Computed values

Task: estimate the rev-vdW-DF2 result for CH2OH(ads) on Ru(10-15) with an initial EtCp coverage of 1.8 per nm² (1.69 nm² cell) (remark: this method missed its lab check on clean surfaces; the clean surface's cell may differ in width).
Answer: adsorption energy penalty vs. the clean surface (positive = weaker binding) 0.30 eV